Compound	Symmetry	System	Functional	Result
Si	-	H-C pair (Hᵢ–C_{Si}), charge -1, C3v symmetry, local vibrational mode: the 2nd highest of 4, a bend or wag of H across its bond to C, 2-fold degenerate	HSE06 at r²SCAN's lattice	harmonic frequency calculated in the 64-atom host supercell with one k-point 1026 1/cm
α-quartz SiO₂	P3₂21	H-P pair (Hᵢ–P_{Si}), charge 0, C1 symmetry, local vibrational mode: the 2nd highest of 6, a bend or wag of H across its bond to P	HSE06 at r²SCAN's lattice	harm. freq. 1421 1/cm